First-principles data

Crystal & Symmetry & Theory & Remark & Formation energy from the elements [eV/atom] \\
\hline
monoclinic GaInN$_{4}$SnZn & Pm & PBEsol & - & -0.1 \\
trigonal copper iridium germanide Cu$_{3}$Ir$_{4}$Ge$_{2}$ & P$\bar{3}$m1 & PBEsol & - & -0.1 \\
Lu2InS & R-3m & r2SCAN+rVV10 & - & -1.4 \\
orthorhombic zirconium titanium lead oxide ZrTi$_{3}$Pb$_{2}$O$_{4}$ & Amm2 & PBEsol & doubtful & -1.9 \\
trigonal CuAu$_{2}$BiIn intermetallic & P3m1 & r2SCAN & - & 0.0 \\
TiV3C2 & P3m1 & r2SCAN & - & -0.6 \\
hexagonal O$_{2}$SY$_{2}$ & - & RPA@r2SCAN & - & -3.6 \\
monoclinic Cd$_{2}$S$_{3}$SeSn$_{2}$ & Cm & PBEsol & - & -0.5 \\